Calculated properties

Compound & Symmetry & System & Theory & Result \\
\hline
FeCoCd & P3m1 & - & PBEsol & energy of formation 0.36 eV/atom \\
Sc2VAsO8 & I-4 & - & CHGNet 0.3.0 (machine-learned potential) & bulk modulus 153 GPa \\
Ca2USb2O10 & C2/m & - & PBEsol+U & calculated band gap 2.54 eV \\
Ga$_{4}$Al$_{4}$P$_{5}$As$_{3}$ & Pmm2, No. 25 & at p = 4 GPa & PBE0 & calculated smallest direct gap 2.773 eV; median energy of the optical transitions 6.053 eV \\